First-principles data

Task: estimate the PET-OMAD-S (machine-learned potential) result for CuHfTiBi₃ (space group Pmm2) (under +2.25% shear between [001] and [100]).
Answer: strain energy Es 0.854 meV/atom and shear stress τ 0.617 GPa

Q: What does PET-OMat-S+D3(BJ) (machine-learned potential) give for Bi2Al4O9 (space group Pbam) (-2.25% biaxial strain in the (001) plane)?
A: The strain energy Es is 10.13 meV/atom and the average in-plane stress (σxx + σyy)/2 (tensile > 0) is -6.165 GPa.

Task: estimate the non-SCC DFTB (tight binding) result for high quartz (SiO₂) (biaxially strained by -0.8% in the (0001) plane).
Answer: strain energy Es 0.714 meV/atom and average in-plane stress (σxx + σyy)/2 (tensile > 0) -1.099 GPa

Task: estimate the PBEsol result for cubic WO₃ ([111] axis strained uniaxially by +1.2%).
Answer: strain energy Es 1.107 meV/atom and uniaxial stress σ (positive in tension) 2.294 GPa

Task: estimate the Stillinger-Weber (force field) result for Hg2STe (space group P3m1) (+0.5% biaxial strain in the (0001) plane).
Answer: strain energy Es 0.307 meV/atom and average in-plane stress (σxx + σyy)/2 (tensile > 0) 0.354 GPa

Q: What does SevenNet-0 (machine-learned potential) give for rocksalt PbTe (space group Fm3̄m) (biaxially strained by +2% in the (001) plane, cell otherwise fixed)?
A: The strain energy Es is 8.800 meV/atom and the average in-plane stress (σxx + σyy)/2 (tensile > 0) is 1.900 GPa.

Q: What does PBEsol give for a nanosheet of PbO (uniaxially strained by +2% along a shortest lattice vector)?
A: The strain energy Es is -0.079 meV/atom and the uniaxial stress (tension positive) is -0.041 N/m.

Task: estimate the LDA result for cubic CsO4Cl (space group F-43m) (+1% uniaxial strain along [110], other dimensions held).
Answer: strain energy Es 0.198 meV/atom and uniaxial stress σ (positive in tension) 0.325 GPa

Q: What does GFN1-xTB (tight binding) give for Si₂GeSn (space group P3m1) ([112̄0] axis strained uniaxially by -0.8%)?
A: The strain energy Es is 0.420 meV/atom and the uniaxial stress σ (positive in tension) is -0.609 GPa.

Q: What does PBEsol give for Sn₅Ge₇Si₄ (space group P3m1) (under +3% shear between [11̄00] and [112̄0])?
A: The strain energy Es is 1.394 meV/atom and the shear stress τ is 0.792 GPa.

Q: What does PET-OMAD-S+D3(BJ) (machine-learned potential) give for CuAu-ordered InGaSb₂ (biaxially strained by +2% in the (001) plane, cell otherwise fixed)?
A: The strain energy Es is 7.619 meV/atom and the average in-plane stress (σxx + σyy)/2 (tensile > 0) is 1.897 GPa.

Task: estimate the PBE result for a nanosheet of PbSnCl₄ (uniaxially strained by +2% along a shortest lattice vector).
Answer: strain energy Es 0.950 meV/atom and uniaxial stress (tension positive) 0.316 N/m

Task: estimate the MACE-MPA-0+D3(BJ) (machine-learned potential) result for Ba2SrTi3O9 (space group Pm) (-1.2% biaxial strain in the (001) plane).
Answer: strain energy Es 2.795 meV/atom and average in-plane stress (σxx + σyy)/2 (tensile > 0) -2.228 GPa

Q: What does r2SCAN give for InGaTeSe (space group Ima2) (+2% uniaxial strain along [100], other dimensions held)?
A: The strain energy Es is 2.461 meV/atom and the uniaxial stress σ (positive in tension) is 1.369 GPa.

Task: estimate the PBEsol result for AuIn₄ (space group Ccce) (biaxially strained by -2% in the (010) plane) (remark: doubtful).
Answer: strain energy Es 4.342 meV/atom

Q: What does PBE give for SnGe₂Si₃N₈ (space group C2) (biaxially strained by -1.6% in the (001) plane)?
A: The strain energy Es is 8.161 meV/atom and the average in-plane stress (σxx + σyy)/2 (tensile > 0) is -6.818 GPa.